DFT results

formula	space group	system	theory	remark	surface energy [J/m2]
LiBaAlF6	P312	(11-20) surface, 10.3 Å film	vdW-DF-C09	doubtful: it includes the strain energy of another functional's geometry	0.76
barium cobaltite (BaCoO$_3$)	#63	(010) surface plane, t$_{film}$ = 9.6 Å	HISS	doubtful: it includes the strain energy of another functional's geometry	0.60
ZrNi2Al5	I4/mmm	(100) surface, 6.0 Å film	EAM (force field)	-	1.14
MgCdZn2Te4	R3m	(11-20) surface, 6.6 Å film	LDA	doubtful: it includes the strain energy of another functional's geometry	0.46
Mo4AlS8	I-4m2	(001) surface, 4.8 Å film	HSE06	doubtful: it includes the strain energy of another functional's geometry	0.44
NbSn (001) surface	#63	t$_{film}$ = 11.1 Å	r²SCAN+D3(BJ)	-	2.32
Cu$_2$STe (110) surface	#122	t$_{film}$ = 3.9 Å	BEEF-vdW	-	0.35
Y$_3$Co$_2$Zn (110) surface	#123	t$_{film}$ = 7.1 Å	PET-OMat-S (machine-learned potential)	-	1.11